First-principles data

MoPdSi (F-43m) by r2SCAN => min. optical phonon freq. at Γ (imag. as negative) 197.5 cm^-1
ZrSnTe₄, sheet by MACE-MPA-0 (machine-learned potential) => min. optical phonon freq. at Γ (imag. as negative) 28.68 cm^-1
Nb₂CoFeS₂ (Pm, No. 6) by PET-OMat-S (machine-learned potential) => min. optical phonon freq. at Γ (imag. as negative) 84.63 cm^-1
HfSSe, sheet, ε_biax = -1% in plane by LDA => min. optical phonon freq. at Γ (imag. as negative) 106.6 cm^-1